{"formula": "rutile germanium(IV) oxide", "sg": "P4₂/mnm, tetragonal", "case": "Ru at the Ge position", "xc": "DD-RSH-CAM", "minimum Ru–O interatomic distance in charge state +2 [Å]": 1.86, "Δr(Ru) from the lattice site, q = +2 [Å]": 0.10, "minimum Ru–O interatomic distance in charge state +1 [Å]": 1.90, "Δr(Ru) from the lattice site, q = +1 [Å]": 0.00, "minimum Ru–O interatomic distance in charge state 0 [Å]": 1.95, "Δr(Ru) from the lattice site, q = 0 [Å]": 0.00}